Relaxed structures from a DFT study of these cases:
- an O vacancy with added N near the interface of amorphous ZrO2 on amorphous SiO2
- an O vacancy near the interface of amorphous ZrO2 on amorphous SiO2

They can include metastable forms and reference structures, such as a clean host or a free molecule. Learned potentials proposed many of the starting structures, and made any amorphous part.

A periodic cell (NO149Si35Zr40, charge +3, net moment 2 μB), relaxed in r2SCAN:
225
Lattice="11 0 0 0 11 0 0 0 24.5741" pbc="T T T"
Zr 8.065 7.394 0.013
O 7.007 3.694 0.131
Si 7.988 2.384 0.21
Zr 3.262 10.718 0.223
O 0.793 8.611 0.419
O 1.226 3.278 0.517
Zr 4.376 7.58 0.853
O 7.073 1.247 0.999
O 9.301 2.845 1.087
Zr 10.657 4.652 1.107
Zr 10.757 10.236 1.146
O 6.287 8.022 1.248
O 1.541 0.254 1.292
O 8.774 5.849 1.338
O 9.037 8.746 1.368
Zr 7.251 10.076 1.492
O 3.96 0.844 1.869
O 3.323 9.212 1.912
Zr 2.264 2.106 2.01
O 9.174 0.18 2.056
O 0.627 5.931 2.315
O 4.121 3.35 2.542
O 3.49 6.678 2.453
Zr 5.646 1.942 2.722
O 0.247 9.122 2.916
O 5.796 10.78 2.946
O 0.295 1.777 2.954
O 7.375 3.043 2.996
Zr 7.897 5.041 2.982
Zr 9.193 1.959 3.132
O 9.78 4.2 3.238
Zr 1.712 7.672 3.176
O 7.58 9.202 3.329
O 1.459 3.483 3.416
Zr 9.386 8.337 3.424
Zr 3.675 10.44 3.534
O 5.992 5.509 3.579
Zr 4.02 5.095 3.686
O 2.575 1.059 3.963
O 8.343 6.646 4.21
O 8.164 0.662 4.394
Zr 0.308 5.096 4.385
O 10.953 7.193 4.5
O 2.748 8.746 4.548
O 2.212 5.959 4.578
O 5.43 1.695 4.678
Zr 6.659 10.175 4.882
Zr 1.166 2.038 5.078
O 10 2.367 5.206
O 3.825 3.838 5.342
O 9.284 9.134 5.344
O 4.649 10.231 5.281
O 6.165 8.233 5.464
O 7.578 4.417 5.56
Zr 6.61 6.249 5.584
O 4.539 6.26 5.593
O 0.303 0.191 5.653
O 1.227 3.943 5.877
Zr 9.223 0.382 6.113
O 10.15 5.383 6.105
Zr 4.188 8.386 6.207
Zr 9.881 7.41 6.322
Zr 4.479 2.187 6.389
Zr 9.051 3.664 6.615
Zr 2.775 5.159 6.624
O 2.425 1.617 6.725
O 7.314 10.69 6.749
O 8.048 6.841 7.07
Zr 0.929 10.173 7.232
O 8.437 1.853 7.26
O 0.514 8.112 7.266
O 3.212 7.012 7.495
O 2.84 9.681 7.467
O 4.912 0.558 7.63
O 5.938 2.889 7.67
O 9.894 10.361 7.818
O 3.438 3.703 8.002
O 5.145 8.725 8.009
O 1.277 5.543 8.147
O 0.057 3.05 8.173
O 5.793 5.78 8.241
Zr 6.806 1.01 8.312
O 8.838 4.29 8.568
Zr 1.88 2.288 8.655
O 0.994 0.45 8.79
Zr 7.745 6.026 8.943
Zr 1.8 7.427 8.871
Zr 4.044 10.377 9.069
Zr 5.118 3.999 9.343
Zr 10.846 4.651 9.357
O 9.749 6.563 9.416
Zr 4.971 7.383 9.484
O 3.407 1.34 9.648
O 0.518 8.987 9.748
O 6.133 10.454 9.708
O 8.457 1.152 9.76
O 3.259 8.521 9.808
Zr 10.138 10.916 9.798
O 3.725 5.855 10.029
O 7.045 7.574 10.002
O 6.006 2.225 10.168
O 6.891 4.655 10.311
O 1.394 3.614 10.46
Zr 7.977 2.943 10.733
O 1.083 6.381 10.666
Zr 10.453 7.779 10.819
O 9.115 9.344 10.789
O 9.82 3.841 11.062
Zr 7.072 9.417 11.12
O 10.899 1.034 11.189
O 4.034 3.694 11.15
O 3.921 10.595 11.394
O 5.189 8.331 11.467
Zr 4.196 1.706 11.58
Zr 2.628 5.113 11.604
Zr 0.227 2.716 12.107
Si 4.182 9.299 12.316
O 7.361 10.879 12.374
O 2.368 1.968 12.516
O 7.927 2.419 12.608
O 9.463 6.889 12.697
N 10.721 7.428 12.955
O 5.477 1.601 13.054
O 2.87 8.687 13.067
Si 7.034 1.206 13.241
O 3.502 5.922 13.197
O 0.999 4.418 13.259
O 7.342 8.214 13.321
O 5.165 9.74 13.566
O 0.308 1.888 13.941
Si 1.855 1.457 14.003
Si 8.376 7.185 14.007
O 2.038 10.877 14.099
Si 6.096 8.711 14.374
O 9.651 4.138 14.481
O 7.728 5.834 14.502
Si 2.351 9.369 14.465
Si 4.33 6.023 14.581
O 5.353 7.312 14.603
Si 0.249 4.504 14.73
Si 10.963 7.521 14.74
O 7.408 0.945 14.783
O 5.093 4.601 14.79
O 0.966 8.703 14.973
O 2.771 2.196 15.08
O 9.405 7.841 15.07
O 0.437 6.083 15.152
Si 8.41 4.641 15.42
O 6.956 9.441 15.529
O 3.402 9.237 15.669
O 7.203 3.705 15.946
O 3.466 6.257 15.945
Si 7.631 10.899 15.974
O 0.683 3.765 16.078
Si 5.583 3.857 16.16
O 4.928 2.4 16.439
O 9.194 10.93 16.413
Si 3.378 1.959 16.562
O 9.158 5.286 16.681
O 3.058 0.445 16.986
O 0.312 1.36 17.124
Si 3.38 9.89 17.164
O 6.861 0.325 17.315
Si 0.903 2.864 17.401
O 5.06 4.774 17.406
Si 4.188 6.155 17.411
O 2.511 2.845 17.606
Si 9.967 0.627 17.673
O 5.283 7.322 17.654
O 4.802 9.839 17.831
O 2.4 9.013 18.09
Si 8.926 5.67 18.229
O 7.591 6.504 18.348
Si 6.175 10.364 18.402
O 9.144 1.797 18.474
O 3.071 6.424 18.551
O 0.177 3.42 18.742
O 10.177 6.57 18.677
O 7.025 9.017 18.715
Si 6.443 7.504 18.773
O 10.246 10.48 18.777
O 8.737 4.331 19.096
Si 2.601 7.849 19.215
Si 9.7 3.067 19.334
O 5.937 0.207 19.737
O 1.193 7.646 19.909
Si 10.666 7.225 20.062
O 5.936 7.118 20.266
Si 9.827 10.155 20.308
O 3.654 8.352 20.358
O 9.827 8.551 20.477
O 8.371 10.727 20.715
Si 6.971 0.504 20.923
O 9.677 2.804 20.946
O 7.184 2.091 21.017
O 10.498 6.111 21.24
Si 4.736 7.546 21.264
O 10.923 10.882 21.271
Si 8.34 2.828 21.865
O 3.961 6.266 21.881
O 6.246 0.018 22.282
O 7.825 4.308 22.266
O 5.405 8.491 22.436
Si 0.435 0.317 22.723
O 1.106 7.454 22.694
O 1.016 1.845 22.75
Si 10.729 6.543 22.781
O 2.605 4.088 22.93
O 5.203 4.194 22.878
Si 3.879 5.123 23.039
O 1.717 10.255 23.096
Si 6.097 9.737 23.212
O 8.497 2.022 23.285
O 9.502 7.443 23.287
Si 6.676 4.611 23.376
Si 1.626 8.63 23.63
Si 1.976 2.791 23.667
O 6.737 6.157 23.781
O 10.405 0.01 23.908
O 10.854 5.329 23.853
O 3.202 8.611 24.011
O 7.5 9.374 23.955
O 3.075 1.78 24.332
O 3.908 5.902 24.458
O 5.242 10.193 24.548

A periodic cell (NO149Si35Zr40, charge -2, net moment 1 μB), relaxed in r2SCAN:
225
Lattice="11 0 0 0 11 0 0 0 24.5741" pbc="T T T"
O 7.022 3.69 0.024
Zr 8.022 7.362 0.149
Si 7.997 2.385 0.157
Zr 3.258 10.783 0.258
O 0.716 8.707 0.484
O 1.18 3.299 0.554
O 7.043 1.264 0.895
Zr 4.286 7.602 0.938
O 9.296 2.811 1.052
Zr 10.556 4.679 1.187
O 6.21 8.022 1.212
O 1.545 0.317 1.275
Zr 10.759 10.34 1.31
O 9.014 8.736 1.42
O 8.664 5.86 1.504
Zr 7.268 10.117 1.511
O 3.952 0.908 1.878
O 3.408 9.307 1.904
O 9.043 0.175 2.038
Zr 2.233 2.186 2.112
O 0.57 5.98 2.285
O 4.184 3.379 2.484
O 3.406 6.72 2.523
Zr 5.673 1.983 2.722
O 5.841 10.83 2.946
O 0.221 1.679 3.009
O 7.386 3.051 2.989
O 0.19 9.184 3.017
Zr 9.262 1.971 3.169
O 9.805 4.169 3.254
Zr 7.848 5.048 3.279
Zr 1.624 7.662 3.333
O 7.512 9.136 3.332
O 1.727 3.683 3.428
Zr 9.348 8.337 3.529
O 5.914 5.494 3.615
Zr 3.707 10.504 3.562
Zr 3.943 5.048 3.707
O 2.556 1.086 3.968
O 8.198 0.636 4.415
Zr 0.4 5.101 4.366
O 8.325 6.687 4.453
O 10.897 7.195 4.544
O 2.753 8.862 4.561
O 5.38 1.744 4.666
O 2.251 6.071 4.739
Zr 6.714 10.135 4.919
Zr 1.11 2.119 5.038
O 9.942 2.4 5.29
O 4.718 10.246 5.277
O 3.899 3.904 5.388
O 9.205 9.139 5.425
O 7.58 4.441 5.535
O 6.186 8.217 5.548
O 0.281 0.242 5.661
O 4.544 6.318 5.73
O 1.298 3.933 5.913
Zr 6.59 6.261 5.913
O 10.166 5.343 6.14
Zr 9.216 0.439 6.165
Zr 4.154 8.422 6.216
Zr 4.486 2.226 6.423
Zr 9.821 7.344 6.43
O 2.445 1.652 6.698
Zr 9.025 3.717 6.714
Zr 2.797 5.217 6.671
O 7.305 10.727 6.787
O 0.547 8.147 7.174
Zr 0.929 10.194 7.198
O 8.425 1.889 7.331
O 8.055 6.811 7.28
O 2.848 9.763 7.395
O 3.239 7.065 7.625
O 4.894 0.608 7.652
O 5.969 2.917 7.7
O 9.905 10.399 7.832
O 3.479 3.707 8.033
O 5.107 8.839 7.972
O 1.302 5.537 8.085
O 0.063 3.06 8.179
O 5.874 5.776 8.287
Zr 6.788 1.016 8.367
Zr 1.899 2.296 8.61
O 8.837 4.325 8.676
O 1.053 0.444 8.784
Zr 1.647 7.463 8.876
O 9.992 6.654 9.124
Zr 3.998 10.399 9.079
Zr 5.161 4.052 9.374
Zr 10.895 4.683 9.352
Zr 7.931 6.143 9.4
Zr 4.889 7.409 9.37
O 3.404 1.359 9.68
O 6.889 7.801 9.745
O 0.447 8.991 9.742
O 8.463 1.117 9.802
O 3.166 8.562 9.76
O 6.06 10.518 9.751
Zr 10.209 10.804 9.827
O 3.809 5.819 10.085
O 6.018 2.239 10.2
O 6.899 4.635 10.41
O 1.461 3.587 10.456
O 1.102 6.242 10.546
Zr 8.043 2.922 10.729
O 9.115 9.352 10.811
O 9.903 3.737 11.049
Zr 10.415 7.649 11.007
Zr 7.088 9.384 11.091
O 10.943 0.952 11.234
O 4.052 3.694 11.217
O 5.103 8.34 11.41
N 8.741 6.57 11.515
O 3.907 10.622 11.474
Zr 4.271 1.709 11.57
Zr 2.64 5.131 11.599
Zr 0.316 2.659 12.062
Si 4.188 9.3 12.351
O 7.326 10.857 12.382
O 2.425 1.927 12.543
O 7.972 2.391 12.613
O 0.501 7.473 12.658
O 7.207 8.122 13.032
O 5.512 1.616 13.114
Si 8.307 6.867 13.096
O 2.879 8.707 13.107
Si 7.066 1.19 13.236
O 3.512 5.947 13.231
O 1.017 4.37 13.262
O 5.188 9.659 13.621
Si 1.879 1.442 14.011
O 0.345 1.897 13.956
O 7.679 5.679 14.029
O 9.414 7.574 14.099
Si 0.029 7.456 14.181
O 2.021 10.873 14.189
Si 6.223 8.602 14.266
Si 2.214 9.322 14.458
O 9.673 4.166 14.636
Si 4.358 6.029 14.588
Si 0.272 4.56 14.718
O 5.45 7.25 14.667
O 7.502 0.913 14.775
O 5.042 4.565 14.806
O 0.791 8.696 14.887
O 0.416 6.144 15.029
O 2.812 2.163 15.102
Si 8.335 4.844 15.258
O 7.158 9.329 15.38
O 3.229 9.155 15.707
O 7.228 3.829 15.911
Si 7.739 10.786 15.881
O 3.542 6.279 15.994
Si 5.616 3.85 16.143
O 0.758 3.855 16.101
O 5.016 2.365 16.427
O 9.292 10.831 16.383
O 8.793 5.811 16.495
Si 3.463 1.928 16.552
O 3.205 0.423 17.041
O 0.388 1.353 17.027
O 6.925 0.155 17.224
Si 3.385 9.839 17.15
Si 0.982 2.857 17.343
O 5.051 4.694 17.432
Si 4.29 6.137 17.429
Si 10.074 0.576 17.599
O 2.585 2.814 17.595
O 5.522 7.157 17.675
O 4.859 9.647 17.71
Si 8.941 5.75 18.099
O 2.413 9.082 18.195
Si 6.195 10.249 18.319
O 9.204 1.711 18.389
O 8.839 4.233 18.611
O 3.212 6.505 18.583
O 10.279 6.494 18.617
O 0.268 3.316 18.732
O 7.051 8.953 18.777
O 10.421 10.495 18.757
O 7.749 6.468 18.861
Si 6.506 7.434 18.923
Si 9.727 3.034 19.177
Si 2.63 7.877 19.262
O 5.929 0.164 19.612
O 1.231 7.541 19.919
Si 10.682 7.178 20.031
Si 9.886 10.16 20.257
O 5.835 7.118 20.355
O 3.614 8.415 20.447
O 9.88 8.55 20.372
O 8.394 10.718 20.532
Si 6.977 0.439 20.806
O 9.575 2.909 20.793
O 7.154 2.029 20.932
O 10.446 6.141 21.259
O 10.857 10.897 21.329
Si 4.657 7.567 21.364
Si 8.274 2.841 21.771
O 3.845 6.293 21.933
O 7.688 4.303 22.117
O 6.304 10.901 22.157
O 5.353 8.477 22.519
Si 0.368 0.332 22.802
O 0.93 1.872 22.786
Si 10.617 6.587 22.824
O 0.985 7.524 22.755
O 5.132 4.235 22.873
O 2.525 4.113 22.954
Si 3.8 5.14 23.095
O 1.662 10.283 23.11
O 8.51 2.071 23.192
Si 6.101 9.736 23.231
Si 6.634 4.629 23.322
O 9.368 7.471 23.287
Si 1.912 2.806 23.715
O 6.748 6.159 23.735
Si 1.545 8.684 23.704
O 10.731 5.365 23.879
O 10.357 0.03 23.993
O 7.481 9.372 23.991
O 3.127 8.619 24.055
O 3.065 1.808 24.267
O 3.854 5.904 24.507
O 5.222 10.309 24.472

A periodic cell (NO149Si35Zr40, charge -1), relaxed in r2SCAN:
225
Lattice="11 0 0 0 11 0 0 0 24.5741" pbc="T T T"
O 7.03 3.718 0.044
Zr 8.035 7.378 0.149
Si 7.997 2.407 0.167
Zr 3.278 10.802 0.231
O 0.743 8.742 0.54
O 1.186 3.305 0.557
O 7.034 1.294 0.907
Zr 4.307 7.62 0.912
O 9.297 2.836 1.069
Zr 10.582 4.681 1.198
O 6.227 8.032 1.214
O 1.59 0.324 1.27
O 9.029 8.761 1.419
Zr 10.771 10.408 1.364
Zr 7.258 10.125 1.499
O 8.691 5.913 1.564
O 3.969 0.924 1.876
O 3.4 9.308 1.913
O 9.005 0.186 2.038
Zr 2.221 2.171 2.106
O 0.629 5.937 2.324
O 4.15 3.405 2.517
O 3.428 6.74 2.507
Zr 5.664 2.005 2.722
O 0.179 1.536 2.971
O 7.381 3.072 3.018
O 0.191 9.181 3.028
O 5.85 10.835 2.953
Zr 9.249 1.959 3.167
O 9.814 4.181 3.261
Zr 7.848 5.064 3.303
Zr 1.645 7.701 3.289
O 7.508 9.114 3.322
O 1.582 3.572 3.452
Zr 9.335 8.299 3.485
Zr 3.739 10.507 3.54
O 5.932 5.529 3.643
Zr 3.973 5.098 3.717
O 2.554 1.064 3.961
O 8.192 0.633 4.423
Zr 0.36 5.062 4.418
O 8.361 6.683 4.482
O 10.925 7.165 4.497
O 2.743 8.834 4.542
O 5.354 1.74 4.657
O 2.201 6.044 4.667
Zr 6.724 10.096 4.919
Zr 1.133 2.053 5.059
O 9.986 2.415 5.267
O 4.725 10.213 5.262
O 3.871 3.893 5.372
O 9.217 9.129 5.38
O 7.593 4.45 5.562
O 6.182 8.176 5.568
O 0.282 0.21 5.673
O 4.495 6.303 5.695
O 1.266 3.932 5.893
Zr 6.566 6.23 5.994
O 10.168 5.353 6.144
Zr 9.217 0.418 6.157
Zr 4.145 8.413 6.219
Zr 4.482 2.221 6.42
Zr 9.8 7.354 6.404
O 2.432 1.652 6.692
Zr 9.043 3.698 6.736
Zr 2.801 5.194 6.674
O 7.312 10.703 6.781
O 0.541 8.111 7.152
Zr 0.909 10.154 7.222
O 8.423 1.876 7.305
O 8.068 6.835 7.296
O 2.838 9.755 7.389
O 4.89 0.595 7.637
O 3.231 7.046 7.612
O 5.965 2.908 7.685
O 9.881 10.368 7.823
O 3.47 3.695 8.015
O 5.099 8.825 7.966
O 1.306 5.512 8.075
O 0.051 3.06 8.151
O 5.865 5.773 8.211
Zr 6.781 1.001 8.357
Zr 1.882 2.282 8.634
O 8.833 4.324 8.672
O 1.022 0.447 8.774
Zr 1.641 7.438 8.87
O 10.01 6.637 9.136
Zr 4.004 10.382 9.079
Zr 5.159 4.041 9.367
Zr 10.895 4.67 9.358
Zr 7.954 6.152 9.416
Zr 4.882 7.393 9.37
O 3.399 1.342 9.666
O 6.88 7.787 9.737
O 3.163 8.541 9.747
O 0.448 8.983 9.705
O 6.061 10.509 9.739
O 8.462 1.124 9.782
Zr 10.186 10.805 9.823
O 3.824 5.793 10.068
O 6.016 2.235 10.182
O 1.453 3.561 10.439
O 6.886 4.643 10.385
O 1.116 6.226 10.543
Zr 8.032 2.922 10.723
O 9.114 9.342 10.801
O 9.898 3.725 11.038
Zr 10.427 7.652 11.009
Zr 7.084 9.37 11.096
O 10.938 0.94 11.226
O 4.047 3.675 11.199
O 5.101 8.33 11.399
N 8.749 6.572 11.512
O 3.901 10.605 11.457
Zr 4.259 1.692 11.572
Zr 2.642 5.112 11.607
Zr 0.303 2.643 12.07
Si 4.19 9.29 12.349
O 7.336 10.864 12.35
O 2.418 1.92 12.535
O 7.968 2.394 12.602
O 0.518 7.481 12.649
O 7.217 8.126 13.027
O 5.513 1.605 13.096
Si 8.317 6.871 13.099
O 2.895 8.694 13.119
Si 7.069 1.185 13.225
O 1.023 4.359 13.246
O 3.515 5.935 13.217
O 5.206 9.665 13.599
Si 1.882 1.435 14.013
O 0.343 1.88 13.952
O 7.688 5.69 14.033
O 9.431 7.584 14.085
Si 0.045 7.459 14.175
O 2.038 10.867 14.18
Si 6.227 8.604 14.262
Si 2.232 9.319 14.47
O 9.675 4.167 14.611
Si 4.359 6.028 14.581
O 5.445 7.253 14.642
Si 0.275 4.557 14.707
O 7.512 0.901 14.757
O 5.048 4.568 14.798
O 0.807 8.693 14.889
O 0.43 6.139 15.009
O 2.811 2.168 15.095
Si 8.345 4.843 15.258
O 7.155 9.328 15.379
O 3.244 9.163 15.72
O 7.232 3.833 15.906
Si 7.726 10.788 15.884
O 3.543 6.286 15.982
O 0.75 3.847 16.088
Si 5.619 3.86 16.142
O 5.011 2.379 16.425
O 9.269 10.83 16.413
O 8.822 5.796 16.496
Si 3.459 1.94 16.551
O 3.203 0.434 17.036
O 0.371 1.355 17.035
O 6.875 0.175 17.198
Si 3.373 9.851 17.168
Si 0.969 2.859 17.342
O 5.055 4.712 17.425
Si 4.296 6.157 17.418
Si 10.061 0.58 17.619
O 2.573 2.821 17.59
O 5.532 7.176 17.649
O 4.831 9.654 17.766
Si 8.945 5.752 18.105
O 2.383 9.097 18.199
Si 6.183 10.271 18.32
O 9.19 1.716 18.407
O 8.819 4.241 18.634
O 3.224 6.533 18.575
O 10.285 6.484 18.636
O 0.253 3.329 18.725
O 7.755 6.494 18.842
O 7.063 8.981 18.75
O 10.415 10.507 18.784
Si 6.514 7.463 18.898
Si 9.718 3.043 19.186
Si 2.627 7.893 19.264
O 5.94 0.185 19.617
O 1.24 7.534 19.937
Si 10.691 7.176 20.042
O 5.841 7.16 20.335
Si 9.88 10.159 20.28
O 9.888 8.548 20.387
O 3.608 8.435 20.451
O 8.387 10.709 20.565
Si 6.977 0.449 20.82
O 9.582 2.918 20.805
O 7.16 2.037 20.955
O 10.463 6.145 21.282
Si 4.662 7.585 21.349
O 10.84 10.894 21.366
Si 8.282 2.853 21.782
O 3.861 6.3 21.918
O 7.698 4.316 22.133
O 6.286 10.914 22.168
O 5.353 8.477 22.529
Si 0.362 0.347 22.825
O 0.929 1.887 22.794
Si 10.62 6.607 22.838
O 0.989 7.536 22.802
O 5.138 4.247 22.886
O 2.527 4.132 22.957
Si 3.807 5.157 23.084
O 1.659 10.301 23.136
O 8.518 2.089 23.211
Si 6.108 9.736 23.23
Si 6.641 4.643 23.331
O 9.373 7.498 23.288
Si 1.921 2.819 23.708
Si 1.542 8.707 23.74
O 6.759 6.173 23.752
O 10.71 5.394 23.919
O 10.374 0.062 24.042
O 7.492 9.38 23.987
O 3.134 8.649 24.058
O 3.076 1.822 24.258
O 3.856 5.929 24.496
O 5.245 10.295 24.5

A periodic cell (NO149Si35Zr40, net moment 1 μB), relaxed in r2SCAN:
225
Lattice="11 0 0 0 11 0 0 0 24.5741" pbc="T T T"
O 7.024 3.709 0.054
Zr 8.04 7.375 0.116
Si 7.993 2.399 0.171
Zr 3.271 10.798 0.226
O 1.191 3.299 0.549
O 0.737 8.726 0.506
O 7.036 1.284 0.924
Zr 4.317 7.619 0.897
O 9.301 2.832 1.064
Zr 10.602 4.68 1.178
O 6.237 8.022 1.218
O 1.584 0.316 1.273
Zr 10.771 10.381 1.317
O 9.032 8.75 1.406
O 8.705 5.893 1.518
Zr 7.259 10.113 1.492
O 3.967 0.912 1.874
O 3.364 9.283 1.928
O 9.027 0.175 2.03
Zr 2.228 2.17 2.094
O 0.632 5.95 2.32
O 4.175 3.397 2.508
O 3.449 6.726 2.501
Zr 5.673 1.989 2.712
O 5.84 10.819 2.949
O 0.203 1.58 2.983
O 7.387 3.065 3.002
O 0.206 9.175 3.003
Zr 9.261 1.952 3.144
Zr 7.865 5.049 3.236
O 9.822 4.185 3.25
Zr 1.673 7.711 3.266
O 7.523 9.127 3.32
O 1.624 3.598 3.44
Zr 9.349 8.307 3.459
Zr 3.73 10.498 3.537
Zr 3.97 5.082 3.702
O 5.948 5.521 3.673
O 2.572 1.073 3.968
O 8.193 0.637 4.411
Zr 0.371 5.075 4.396
O 8.36 6.677 4.425
O 10.938 7.18 4.498
O 2.743 8.825 4.562
O 5.378 1.727 4.66
O 2.212 6.046 4.661
Zr 6.719 10.117 4.901
Zr 1.135 2.063 5.038
O 9.986 2.409 5.256
O 4.718 10.213 5.264
O 3.867 3.883 5.37
O 9.229 9.13 5.371
O 7.609 4.434 5.527
O 6.19 8.188 5.548
O 0.279 0.217 5.645
O 4.505 6.298 5.685
O 1.262 3.932 5.885
Zr 6.57 6.228 5.862
Zr 9.216 0.421 6.144
O 10.176 5.361 6.125
Zr 4.167 8.407 6.22
Zr 4.472 2.203 6.399
Zr 9.822 7.368 6.363
O 2.416 1.625 6.703
Zr 9.052 3.695 6.684
Zr 2.8 5.191 6.66
O 7.318 10.698 6.774
O 8.073 6.8 7.234
O 0.518 8.147 7.19
Zr 0.932 10.195 7.197
O 8.417 1.881 7.289
O 2.84 9.71 7.41
O 4.886 0.579 7.627
O 3.264 7.03 7.614
O 5.942 2.901 7.672
O 9.912 10.394 7.828
O 3.451 3.704 8.017
O 5.125 8.812 7.985
O 1.289 5.553 8.056
O 0.073 3.05 8.159
O 5.894 5.779 8.237
Zr 6.779 1.008 8.334
Zr 1.89 2.275 8.643
O 8.849 4.286 8.643
O 1.058 0.417 8.801
Zr 1.685 7.46 8.845
Zr 4 10.391 9.078
O 9.944 6.609 9.216
Zr 10.903 4.673 9.337
Zr 7.886 6.098 9.259
Zr 5.151 4.024 9.363
Zr 4.912 7.401 9.396
O 3.429 1.366 9.665
O 6.058 10.515 9.732
O 8.448 1.094 9.767
O 6.936 7.74 9.84
O 3.186 8.54 9.765
O 0.46 8.983 9.773
Zr 10.185 10.803 9.825
O 3.834 5.805 10.074
O 6.03 2.239 10.176
O 1.44 3.596 10.45
O 6.899 4.63 10.351
O 1.131 6.274 10.53
Zr 8.047 2.917 10.691
O 9.107 9.304 10.822
Zr 10.469 7.67 10.982
O 9.872 3.853 11.063
Zr 7.064 9.428 11.102
O 10.876 1.041 11.168
O 4.047 3.684 11.197
O 5.115 8.356 11.407
O 3.883 10.617 11.44
Zr 4.242 1.705 11.587
Zr 2.654 5.129 11.606
N 8.664 6.591 11.637
Zr 0.27 2.706 12.087
Si 4.166 9.303 12.334
O 7.355 10.886 12.373
O 2.392 1.942 12.524
O 7.992 2.412 12.578
O 0.401 7.402 12.692
O 5.527 1.635 13.081
O 7.215 8.166 13.066
O 2.867 8.689 13.087
Si 7.085 1.222 13.229
O 3.512 5.934 13.229
O 1.01 4.377 13.279
Si 8.274 6.922 13.28
O 5.17 9.703 13.585
O 0.314 1.876 13.933
Si 1.856 1.437 13.998
O 7.656 5.698 14.128
O 2.024 10.867 14.133
Si 0.019 7.449 14.247
O 9.402 7.601 14.239
Si 6.18 8.655 14.279
Si 2.226 9.325 14.451
O 9.664 4.179 14.615
Si 4.356 6.037 14.597
O 5.417 7.289 14.632
Si 0.267 4.559 14.744
O 7.507 0.949 14.766
O 5.067 4.588 14.811
O 0.805 8.702 14.88
O 2.782 2.16 15.087
O 0.426 6.137 15.074
Si 8.34 4.812 15.319
O 7.107 9.382 15.386
O 3.246 9.169 15.691
O 7.225 3.798 15.939
Si 7.709 10.833 15.895
O 3.548 6.288 16.001
O 0.726 3.825 16.11
Si 5.608 3.851 16.155
O 4.991 2.37 16.401
O 9.255 10.845 16.405
Si 3.442 1.931 16.541
O 8.831 5.757 16.545
O 3.194 0.423 17.02
O 0.368 1.337 17.05
Si 3.38 9.843 17.149
O 6.871 0.214 17.217
Si 0.963 2.84 17.364
O 5.042 4.692 17.44
Si 4.303 6.147 17.438
Si 10.049 0.57 17.627
O 2.568 2.81 17.589
O 5.553 7.153 17.652
O 4.848 9.647 17.724
Si 8.956 5.736 18.153
O 2.399 9.083 18.181
Si 6.183 10.273 18.314
O 9.188 1.709 18.42
O 3.237 6.53 18.595
O 10.306 6.471 18.642
O 0.255 3.31 18.749
O 8.82 4.233 18.696
O 7.076 8.984 18.721
O 10.384 10.479 18.777
O 7.774 6.502 18.876
Si 6.53 7.469 18.899
Si 9.722 3.023 19.216
Si 2.636 7.897 19.267
O 5.922 0.155 19.63
O 1.246 7.553 19.937
Si 10.703 7.173 20.045
O 5.852 7.187 20.338
Si 9.864 10.142 20.28
O 9.883 8.532 20.4
O 3.612 8.446 20.456
O 8.372 10.687 20.585
Si 6.962 0.433 20.827
O 9.591 2.88 20.834
O 7.155 2.022 20.952
O 10.482 6.128 21.275
Si 4.665 7.589 21.348
O 10.841 10.89 21.344
Si 8.276 2.828 21.789
O 3.871 6.296 21.908
O 7.703 4.295 22.142
O 6.263 10.918 22.182
O 5.349 8.468 22.546
Si 0.368 0.346 22.798
O 0.939 1.884 22.781
Si 10.644 6.597 22.824
O 1.013 7.526 22.779
O 5.139 4.237 22.888
O 2.532 4.13 22.953
Si 3.813 5.156 23.075
O 1.665 10.3 23.12
O 8.499 2.062 23.219
Si 6.099 9.733 23.236
Si 6.641 4.629 23.332
O 9.396 7.485 23.281
Si 1.926 2.816 23.696
O 6.761 6.162 23.747
Si 1.551 8.703 23.713
O 10.742 5.387 23.909
O 10.377 0.06 24.014
O 7.493 9.378 23.982
O 3.138 8.657 24.055
O 3.075 1.817 24.263
O 3.86 5.934 24.486
O 5.246 10.275 24.524
